compound, case, method, remark, result
a-In–Ga–Zn–O with cation ratio In:Ga:Zn = 10:1:1, "In atom (bonded to 5 O; 3.35 Å from the defect) at interstitial H (charge -1; as a hydroxyl; nearest metals Zn at 2.5 Å, In at 2.6 Å, In at 2.8 Å, In at 2.9 Å and In at 3.3 Å)", r2SCAN, "not checked against measurements; a learned potential made the glass; it may ionize in a larger cell; metals trap two of the electrons, and in HSE06 such forms are almost never as stable as charge +1; without the cell's charged background, about 0.2 eV higher per unit of positive charge; with the core hole its sign may differ", initial-state indium 1s core-electron binding energy minus its mean value in the film without defects 0.21 eV; initial-state In 1s core-level shift (CLS) from the same atom's binding energy in the pristine structure 0.01 eV
Al(C2H5)3 adsorbed on Br-precovered (7.1 nm⁻²) Al-terminated Al3Ti(110), 1.4 nm² cell, rev-vdW-DF2, the surface itself rearranges; the layer has a lower arrangement that the search missed; the search may have missed a lower arrangement of the layer; may include a further rebuilding of the surface, net Bader charge of the adsorbate 0.00 e; adsorption-induced work function change 0.20 eV; maximum harmonic vibrational wavenumber of the adsorbate 2982 cm^-1
"substitutional carbon (C_O) near the interface in an amorphous HfO2-on-InGaZn4O7 stack, both layers amorphous", 6.2 Å into the amorphous InGaZn4O7 from interface 1, HISS, one site in one model; one charge is only metastable; includes a wider rearrangement of the stack; an unsure charge correction; the same calculation in HSE06 missed its lab check, Fermi level above the amorphous InGaZn4O7 VBM at which charge states +6 and +5 have equal formation energy 5.45 eV
"hydroxylated α-cristobalite SiO2(101) (single silanols, 4.9 OH/nm²)", "Sb atom (in C3H9ClSbSiTe; bonded to Cl and Te, and to O of the surface) of the adsorbed product of the step O-SbCl2* + Te(SiMe3)2 → O-SbCl(Te(SiMe3))* + SiMe3Cl (earlier: SbCl3 binds at O-H and loses Cl as HCl), coverage 0.61 per nm²", HSE06 ΔSCF on r2SCAN+rVV10 geometries, "its lab check passed, but had no case like this; its calibration, in a metal, may not carry over; the product may have lower forms; less sure, as electrons probably drifted into a level that the hole pulls down", "EB(Sb 3d5/2) (adsorbate-free surface E_vac = 0, calibrated to one experimental line) 535.88 eV"